## BiSbS3 (R3m)
rev-vdW-DF2 results
theoretical band gap E_g: 0.4 eV

## Tl3SiF7 (P4/mbm)
HSE06@PBE results
theoretical band gap E_g: 4.7 eV